DFT results

monoclinic La2Co2Ge2N [No. 12] / r2SCAN + SOC / magnetic anisotropy energy density: 0.11 MJ/m³ / E_MCA: 0.044 meV per magnetic atom / magnetocrystalline anisotropy field μ₀H_A: 1.3 T / dimensionless magnetic hardness (κ): 1.71 / BH_max limit: 10 kJ/m³
ilmenite-type MgGeO3 [R-3], Ge on Mg's site, in the growth that favours it most / r2SCAN with HSE06 band edges (remark: further charges may be stable) / formation energy for EF in the middle of the band gap: 0.18 eV
tetragonal SrBe2N2 [No. 140], Mn on the Be site, in the growth that favours it most / r2SCAN with HSE06 band edges (remark: further charges may be stable) / formation energy for EF in the middle of the band gap: 1.51 eV
rhombohedral Ba2Zr7O16 [No. 148], Nb on the Zr site, site 3a at 0 0 0, in the growth that favours it most / r2SCAN with HSE06 band edges / formation energy in the +1 charge state with the Fermi level at the valence band maximum: -3.73 eV / formation energy in the 0 charge state with the Fermi level at the valence band maximum: 0.70 eV / formation energy in the -1 charge state with the Fermi level at the valence band maximum: 5.51 eV / formation energy in the -2 charge state with the Fermi level at the valence band maximum: 10.64 eV
tetragonal Cr2Pd9Au [No. 123], 197Au Mössbauer parameters / r2SCAN / electric quadrupole splitting at the gold nucleus: 0.24 mm/s / principal component of the electric field gradient at the gold site: 2.30 ×10²¹ V/m² / EFG asymmetry parameter η at the Au site: 0.00
rhombohedral Zr2Co3Zn [No. 166] / r2SCAN / MFA critical temperature Tc: 939 K / Weiss temperature: 936 K
pseudowollastonite-type BaGeO3 [C2/c], Sb on Ge's site, site 8f at 0.12 0.46 0.25 / r2SCAN with HSE06 band edges / classical energy barrier for hole capture by multiphonon emission at charge 0: 0.27 eV
Pnnm FeSe2(101) on P-4m2 InGaAs2(001) [zincblende (100)] / r2SCAN+rVV10 with HSE06 band edges / valence band discontinuity ΔEv (positive if higher in the film): -0.26 eV / conduction band discontinuity ΔEc (positive if higher in the film): 0.74 eV
rhombohedral CsPdF6 [No. 166] / HSE06 / theoretical band gap: 1.29 eV
tetragonal BaTiO3(100)/monoclinic Y2Si2O7(110) / r2SCAN+rVV10 / dipole-induced potential shift at the interface: 0.33 eV
orthorhombic SrAu2Ge [No. 63] / r2SCAN / principal component of the electric field gradient at the gold site: -18.9 ×10²¹ V/m² / EFG asymmetry parameter η at the Au site: 0.16
LaYIrO6 [P-31c], 193Ir Mössbauer spectrum / r2SCAN / electric quadrupole splitting at the iridium nucleus: 0.05 mm/s / principal component of the electric field gradient at the iridium site: 0.27 ×10²¹ V/m² / EFG asymmetry parameter η at the Ir site: 0.89